First-principles data

Task: estimate the RPBE result for GaPSe4 in I-4 (-2.4% (001) biaxial strain).
Answer: E_strain 2.019 meV atom⁻¹ and avg. in-plane stress (+ = tension) -0.393 GPa

Task: estimate the PET-OMat-S+D3(BJ) (machine-learned potential) result for InGaZnO4 in R3m (-1.6% (0001) biaxial strain).
Answer: E_strain 5.222 meV atom⁻¹ and avg. in-plane stress (+ = tension) -4.455 GPa

Task: estimate the PET-OMat-S (machine-learned potential) result for InGa2N3 in P63mc (+3% strain along [11-20], no Poisson relaxation).
Answer: E_strain 9.271 meV atom⁻¹ and uniaxial stress (tension positive) 7.251 GPa

Task: estimate the GGA-PBE result for B1 NaF (+1% (001) biaxial strain).
Answer: E_strain 0.763 meV atom⁻¹ and avg. in-plane stress (+ = tension) 0.953 GPa